When ordered Hf0.75Zr0.25Si2 [Cm, #8] is calculated with rSCAN (remark: doubtful: it includes the strain energy of another functional's geometry), the formation energy referenced to the Cmcm phases of HfSi2 and ZrSi2 is -0.030 meV/atom.

We ran WC on ordered Hf0.25Zr0.75Si2 [Cm, #8] (remark: doubtful: it includes the strain energy of another functional's geometry) and found that its formation energy referenced to the Cmcm phases of HfSi2 and ZrSi2 is -0.658 meV/atom.